DFT results

* rhombohedral Ba<sub>2</sub>Cd<sub>3</sub>Ag intermetallic (#166): r²SCAN ΔE<sub>f</sub> -0.27 eV atom⁻¹
* orthorhombic SiGe<sub>2</sub>S<sub>6</sub> (#43): GGA-PBEsol ΔE<sub>f</sub> -0.46 eV atom⁻¹
* trigonal Ge2SSeTe2 (#156): rMS-RPBEl (remark: doubtful: it includes the strain energy of another functional's geometry) ΔE<sub>f</sub> 0.08 eV atom⁻¹
* Sn5Ge4Si3 (P3m1): HSE (remark: doubtful: it includes the strain energy of another functional's geometry) ΔE<sub>f</sub> 0.15 eV atom⁻¹
* tetragonal NbMo<sub>4</sub>Pt<sub>2</sub>Ru intermetallic (#115): r²SCAN ΔE<sub>f</sub> -0.21 eV atom⁻¹
* tetragonal cadmium tin sulfide Cd<sub>4</sub>SnS<sub>5</sub> (#139): r2SCAN+SOC ΔE<sub>f</sub> -0.66 eV atom⁻¹
* BeMg3S4 (Cm): GGA-PBEsol ΔE<sub>f</sub> -1.29 eV atom⁻¹
* cubic Ba<sub>3</sub>SiO<sub>5</sub> (#215): HSE ΔE<sub>f</sub> -2.96 eV atom⁻¹
* AgSnBi (F-43m): HSE (remark: doubtful: it includes the strain energy of another functional's geometry) ΔE<sub>f</sub> 0.10 eV atom⁻¹
* tetragonal NiPt<sub>5</sub>Co<sub>2</sub> intermetallic (#139): OFR2 (remark: doubtful: it includes the strain energy of another functional's geometry) ΔE<sub>f</sub> -0.07 eV atom⁻¹
* rhombohedral Ga<sub>4</sub>In<sub>3</sub>P<sub>4</sub>As<sub>3</sub> (#160): r²SCAN ΔE<sub>f</sub> -0.41 eV atom⁻¹
* monoclinic AuRb<sub>2</sub>Cs<sub>2</sub>I<sub>2</sub>Cl (#10): r2SCAN+D4 ΔE<sub>f</sub> -1.56 eV atom⁻¹
* W2Ge3 (I4/mmm): optPBE-vdW ΔE<sub>f</sub> 0.30 eV atom⁻¹
* trigonal strontium calcium arsenide SrCa<sub>2</sub>As<sub>2</sub> (#164): HSE ΔE<sub>f</sub> -1.31 eV atom⁻¹
* Rb2AuBi (Cmcm): GGA-PBEsol ΔE<sub>f</sub> -0.38 eV atom⁻¹
* monoclinic RbCsH<sub>2</sub>S<sub>2</sub> (#6): r2SCAN+SOC ΔE<sub>f</sub> -0.92 eV atom⁻¹